Simulation summary

bare TiN(100), bis(cyclopentadienyl)cobalt adsorbed, 1.16 nm² cell by transition-state theory on optB88-vdW//r2SCAN+rVV10 (remark: not checked against measurements) -> Arrhenius activation energy of molecular desorption (250 °C) 0.85 eV, log10 of the rate constant of molecular desorption in s⁻¹ (150 °C) 6.8, log10 of the rate constant of molecular desorption in s⁻¹ (250 °C) 8.8, log10 of the rate constant of molecular desorption in s⁻¹ (350 °C) 10.0, log10 of the rate constant of molecular desorption in s⁻¹ (450 °C) 11.0
bare W(110), reaction [C6H6N]* + TaCl5 → Cl* + [C6H6N]TaCl4* at a full inhibitor layer of aniline (bound by aniline → C6H6N* + ½ H2; 2.7 per nm²), 1.48 nm² cell by r2SCAN+rVV10 (remark: not checked against measurements) -> reaction energy (from the separated reactants to the adsorbed products) -1.45 eV
bare (111) face of copper, bis(ethylcyclopentadienyl)ruthenium adsorbed on a full inhibitor layer of thiophene (bound by thiophene → C4H3S* + ½ H2; 4.7 per nm²), less one molecule per cell,, 1.48 nm² cell, gas at 10 Pa by transition-state theory on r2SCAN+rVV10 (remark: not checked against measurements; with estimated vibrations) -> log10 of the equilibrium fractional coverage by the intact molecule, ignoring reactions (250 °C) -6.0
a-SiO2 (4.1 OH/nm²), reaction O-H* + HfCp(NMe2)3 → O-Hf(C5H5)(NMe2)2* + HNMe2 (HfCp(NMe2)3 = (cyclopentadienyl)tris(dimethylamido)hafnium) at a full inhibitor layer of (dimethylamino)dimethyl(octyl)silane (bound by SiMe2(nOct)(NMe2) + H* → SiC10H23* + C2H7N; 2.8 per nm²), 1.45 nm² cell by rev-vdW-DF2//r2SCAN+rVV10 (remark: not checked against measurements; from a constrained structure, not a true saddle; one patch of a glass that a learned potential made; the slab has a lower form) -> transition-state energy (relative to the separated reactants) 4.02 eV, activation barrier (from the adsorbed state) 5.02 eV, shift of the transition-state energy by the inhibitor (inhibited less uninhibited surface, each at its best site) 5.49 eV
wz-CoO(0001) with 5.7 bridging OH nm⁻², as a model of the native oxide on cobalt, (1,3-cyclohexadiene)(p-cymene)ruthenium adsorbed, 1.40 nm² cell, gas at 10 Pa by transition-state theory on r2SCAN+rVV10 (remark: not checked against measurements) -> log10 of the equilibrium fractional coverage by the intact molecule, ignoring reactions (250 °C) -3.4
a-HfO2 (6.7 OH/nm²), reaction Si3H8 → SiH(SiH3)2* + H*, 1.19 nm² cell, gas at 10 Pa by transition-state theory on HSE06-D3(BJ)//r2SCAN+rVV10 (remark: r2SCAN+rVV10 missed its lab check on sticking probabilities; one patch of a glass that a learned potential made; with estimated vibrations) -> log10 of the rate constant of the reaction from the adsorbed state in s⁻¹ (250 °C) 0.9
Ru(0001) with a (2×2) overlayer of 0.25 ML O in hcp hollow sites, MoO2Cl2 adsorbed on a full inhibitor layer of aniline (bound by aniline → C6H6N* + ½ H2; 4.0 per nm²), less one molecule per cell,, 1.76 nm² cell by rev-vdW-DF2//r2SCAN+rVV10 (remark: not checked against measurements) -> molecular adsorption energy (negative if bound) -1.62 eV